Compound	Space group	Method	Remark	E$_{form}$ [eV atom⁻¹]
Sn2SSe2Te	P3m1	r2SCAN+rVV10	doubtful: it includes the strain energy of another functional's geometry	-0.13
FePS$_{3}$	C2/m, #12	vdW-DF-C09	not the ground state	-0.36
GeSb$_{4}$Te$_{4}$	P$\bar{3}$m1, #164	rev-vdW-DF2	-	-0.09
LiInO	C2/m, #12	DFT-PBE	-	-1.10
Zn2SeTe	R3m	DFT-r2SCAN	-	-0.68
TiZrSn$_{2}$O$_{6}$	Pmm2, #25	DFT-r2SCAN	doubtful: it includes the strain energy of another functional's geometry	-2.57
PtCo$_{2}$Fe	P$\bar{6}$m2, #187	DFT-PBEsol	-	0.07
GaIn$_{3}$P$_{4}$	R3m, #160	DFT-r2SCAN	-	-0.38